formula & space group & system & theory & VBM depth below vacuum [eV] \\
\hline
(100) orthorhombic Ag2 Sn1 Te3 surface & Cmc2$_1$ & terminated by AgTe over SnTe, from the bulk band edges & r2SCAN+rVV10 & 4.9 \\